Calculated properties

At the rVV10 level, BiSbSSe2 (P3m1) shows a Hill shear modulus of 15.55 GPa, a Young's modulus (Voigt–Reuss–Hill average) of 40.78 GPa, an elastic constant C11 of 78.59 GPa, an elastic constant C12 of 27.01 GPa, an elastic constant C13 of 20.62 GPa and an elastic constant C33 of 44.89 GPa. According to BEEF-vdW, HfZrN2O (I4mm) has a Hill shear modulus of 39.86 GPa, a Young's modulus (Voigt–Reuss–Hill average) of 110.0 GPa, an elastic constant C11 of 186.1 GPa, an elastic constant C12 of 131.5 GPa and an elastic constant C13 of 120.0 GPa. At the DFT-HSE06 level, BaSbAs (Amm2) shows a Hill shear modulus of 21.46 GPa, a Young's modulus (Voigt–Reuss–Hill average) of 53.46 GPa, a Poisson's ratio (Hill) of 0.246, an isotropic aggregate VP of 3.350 km s⁻¹, a transverse sound velocity vt of the polycrystalline aggregate of 1.945 km s⁻¹ and a Debye temperature from elastic constants of 201.2 K. At the PET-OMat-S (machine-learned potential) level, Fe6ZnGe (P4/mmm) shows a Hill shear modulus of 55.62 GPa, a Young's modulus (Voigt–Reuss–Hill average) of 147.1 GPa, an elastic constant C11 of 164.7 GPa, an elastic constant C12 of 122.5 GPa, an elastic constant C13 of 124.6 GPa and an elastic constant C33 of 165.9 GPa. According to PET-OMAD-S+D3(BJ) (machine-learned potential), Ag2Zn2AlGaTe6 (P1) has a Hill shear modulus of 18.83 GPa, a Young's modulus (Voigt–Reuss–Hill average) of 50.54 GPa, a frequency of the highest optical mode at Γ in the computed cell of 337.6 1/cm, an enthalpy of mixing ΔH_mix from the Cm end members AgZnGaTe3 and AgZnAlTe3 of 0.243 meV/atom, a Poisson's ratio (Hill) of 0.342 and an isotropic aggregate VP of 3.645 km s⁻¹. According to DFT-PBEsol, MgCdHg2SeTe3 (Cm) has a Hill shear modulus of 12.60 GPa, a Young's modulus (Voigt–Reuss–Hill average) of 34.31 GPa, a frequency of the highest optical mode at Γ in the computed cell of 266.3 1/cm, an enthalpy of mixing ΔH_mix from the Cm end members MgCd3SeTe3 and MgHg3SeTe3 of -2.467 meV/atom, a Poisson's ratio (Hill) of 0.361 and an isotropic aggregate VP of 3.019 km s⁻¹. At the PET-MAD-S 1.6 (machine-learned potential) level, MgRhZn (P-62m) shows a Hill shear modulus of 26.05 GPa, a Young's modulus (Voigt–Reuss–Hill average) of 72.17 GPa, an elastic constant C11 of 128.1 GPa, an elastic constant C12 of 88.79 GPa, an elastic constant C13 of 95.62 GPa and an elastic constant C33 of 125.8 GPa. According to PET-MAD-S 1.6 (machine-learned potential), La2Pd4PtAu3Ag2 (Pm) has a Hill shear modulus of 33.34 GPa, a Young's modulus (Voigt–Reuss–Hill average) of 90.42 GPa, a frequency of the highest optical mode at Γ in the computed cell of 229.7 1/cm, an enthalpy of mixing ΔH_mix from the Imm2 end members LaPd2Pt2Ag and LaPd2Au2Ag of -2.481 meV/atom, a Poisson's ratio (Hill) of 0.356 and an isotropic aggregate VP of 3.498 km s⁻¹. According to PET-OMAD-S (machine-learned potential), CaPdSiN (P4/nmm) has a Hill shear modulus of 55.14 GPa, a Young's modulus (Voigt–Reuss–Hill average) of 142.7 GPa, an elastic constant C11 of 152.3 GPa, an elastic constant C12 of 88.78 GPa, an elastic constant C13 of 82.19 GPa and an elastic constant C33 of 243.9 GPa. According to DFT-HSE06, VGeAs (I4mm) has a Hill shear modulus of 131.6 GPa, a Young's modulus (Voigt–Reuss–Hill average) of 303.5 GPa, an elastic constant C11 of 310.3 GPa, an elastic constant C12 of 71.36 GPa, an elastic constant C13 of 69.41 GPa and an elastic constant C33 of 272.8 GPa. According to SevenNet-0 (machine-learned potential), NbNi2Mg (P4/mmm) has a Hill shear modulus of 37.16 GPa, a Young's modulus (Voigt–Reuss–Hill average) of 103.6 GPa, an elastic constant C11 of 202.2 GPa, an elastic constant C12 of 130.4 GPa, an elastic constant C13 of 150.8 GPa and an elastic constant C33 of 203.2 GPa. According to PET-OMAD-S (machine-learned potential), α-quartz SiO2 (P3221) (at 3 GPa) has a Hill shear modulus of 39.36 GPa, a Young's modulus (Voigt–Reuss–Hill average) of 92.37 GPa, an elastic constant C11 of 82.12 GPa, an elastic constant C12 of 24.10 GPa, an elastic constant C13 of 23.82 GPa and an elastic constant C33 of 123.0 GPa. Experimentally, SiO2 (quartz, P3121) at ambient pressure has a shear modulus of 29.47 GPa (single crystal, effective shear modulus of the quartz crystal microbalance plate, not an isotropic average), a Young's modulus of 76 GPa (single crystal, whisker, along whisker axis) and a C11 of 86.7 GPa (single crystal, 293 K). Experimentally, SiO2 (quartz, trigonal, P3121) at ambient pressure has a C13 of 11.91 GPa (single crystal, 298 K). Experimentally, SiO2 (α quartz, P3121) at ambient pressure has a C12 of 7 GPa (single crystal). Experimentally, SiO2 (α-quartz, P3121) at ambient pressure has a C33 of 107.1 GPa (single crystal, 298 K).